Calculated properties

Crystal; Space group; System; Functional; Remark; Result; measured
orthorhombic CrAs2; Pnnm, no. 58; -; PBEsol; "not the ground state; without LO-TO splitting"; highest Γ-point phonon frequency 325 cm^-1; -
Ga2Al5P4Sb3; R3m; +3% biaxial strain in the (11-20) plane; SevenNet-l3i5 (machine-learned potential); without LO-TO splitting; highest Γ-point phonon frequency 380 cm^-1; -
BaSrMg4; Imm2; -; PBEsol; -; B_0 23 GPa; -
tetragonal MgScZr2; P4mm, no. 99; -; MACE-MPA-0 (machine-learned potential); -; lowest optical-branch frequency at the BZ center (negative for an imaginary mode) 95.51 cm^-1; -
tetragonal ZrTaV2Ge2; P4mm, no. 99; -; WC; -; density of states within about 0.2 eV of the Fermi energy 0.430 states/eV per atom; -
trigonal Na3Cl2Br; P-3m1, no. 164; -; HSE06; -; ΔH_f -1.9 eV/atom; -
cubic ZrRu2Si; Fm-3m, no. 225; -; EV93; -; calculated minimum direct energy gap 0.397 eV; -
rhombohedral Zr2N; R-3m, no. 166; -; r²SCAN; -; "density ρ 6.638 g/cc; average nearest-neighbour interatomic distance 2.262 angstrom; a 3.283 angstrom; c 15.80 angstrom; Zr-site bond length averaged over the 3 nearest neighbours 2.262 angstrom"; -
monoclinic Pb2Cd2SSe3; Pm, no. 6; applied [001]–[010] shear of +1.2%; HSE06; -; calculated band-gap energy 1.0 eV; -
monoclinic Na2NiZnO4; P2/m, no. 10; -; r²SCAN; -; "smallest first-neighbour distance of nickel 1.911 angstrom; longest Ni–X distance (X = first-shell neighbor) 1.926 angstrom"; -
monoclinic PNO; Cc, no. 9; -; rev-vdW-DF2; without LO-TO splitting; highest Γ-point phonon frequency 1234 cm^-1; -
tetragonal CdGa2S4; P-42m, no. 111; -; N12; -; "VRH shear modulus G 24.99 GPa; E_VRH 64.07 GPa; elastic constant C11 74.40 GPa; elastic constant C12 51.88 GPa; elastic constant C13 31.94 GPa"; -
tetragonal CdHgSnGeAs4; I-4, no. 82; -; WC; doubtful: it includes the strain energy of another functional's geometry; ΔH_f 0.0 eV/atom; -
monoclinic Cd2HgSe3; Cc, no. 9; -; HSE06; -; ΔH_f -0.6 eV/atom; -
zinc-blende AlN; -; -; G0W0+BSE; -; refractive index at λ = 589 nm from the Bethe–Salpeter equation 2.178; AlN (wurtzite, P63mc): refractive index 2.2 (300 K)
monoclinic VNi5; C2/m, no. 12; uniaxial strain ∥ [001]: +1.5%; r²SCAN; -; longest Ni–X distance (X = first-shell neighbor) 2.527 angstrom; -
hexagonal W3Te4; P63/m, no. 176; uniaxial strain ∥ [1-100]: -3%; PBEsol; -; V/N 23 Å3/atom; -
hexagonal Mn3Ge; P63/mmc; -; LDA (VWN); -; magnetic moment per atom 1.7 Bohr magnetons per atom; Mn3Ge (D0_22, I4/mmm): saturation moment per atom 0.23 μB (298 K, composition Mn3.4Ge)
orthorhombic V2Zn5Fe; C222, no. 21; -; v2-sregTM; doubtful; magnetic moment per atom 0.1 Bohr magnetons per atom; -
NbRuSi; P-6m2; +1% biaxial strain in the (10-10) plane; r²SCAN; -; "c 2.942 angstrom; density ρ 8.222 g/cc; average nearest-neighbour interatomic distance 2.542 angstrom; smallest first-neighbour distance of ruthenium 2.409 angstrom; longest Ru–X distance (X = first-shell neighbor) 2.429 angstrom; ε_⊥ (normal to the (10-10) plane) -0.796 %"; -
cubic Co2AlSi; Fm-3m, no. 225; -; LDA; -; "density of states within about 0.2 eV of the Fermi energy 0.593 states/eV per atom; ⟨v_F⟩ 3.454 10⁵ m/s; degree of spin polarisation around E_F 2.01 %; VRH shear modulus G 102.6 GPa; E_VRH 268.6 GPa; elastic constant C11 320.0 GPa"; -
monoclinic ZrTiMo2Si4; Pm, no. 6; -; HISS; -; calculated band-gap energy 0.0 eV; -
hexagonal Zn3S2Te; P63mc, no. 186; -; PBEsol; -; calculated minimum direct energy gap 0.235 eV; -
trigonal TiHf3Mo2C3; P3m1, no. 156; -; revTPSS; -; calculated band-gap energy 0.0 eV; -